Simulation summary

rev-vdW-DF2//r2SCAN+rVV10 gives a neutral Bi atom on Si's site in Cl-terminated Si(110) (1.25 nm² surface cell) (remark: r2SCAN+rVV10 missed its lab check; includes the strain of a crowded layer) a surface segregation energy from the 6th atomic layer, negative if favorable of -0.32 eV, an energy change on moving the atom from the sixth layer to the second layer of -0.12 eV, a ΔE_seg(L6→L3), negative for favourable segregation of -0.03 eV, an E(layer 4) − E(layer 6) of -0.06 eV and a surface segregation energy from the sixth layer, with the Cl at the top-layer site going to ½ Cl₂ gas (negative if favored) of -0.26 eV.
ωB97M-V//r2SCAN+rVV10 predicts that a neutral Bi atom on As's site in clean GaAs(110) surface (1.35 nm² surface cell) (remark: r2SCAN+rVV10 missed its lab check) has a surface segregation energy from the 6th atomic layer, negative if favorable of -0.78 eV, an energy change on moving the atom from the sixth layer to the second layer of -0.10 eV, a ΔE_seg(L6→L3), negative for favourable segregation of -0.12 eV and an E(layer 4) − E(layer 6) of -0.02 eV.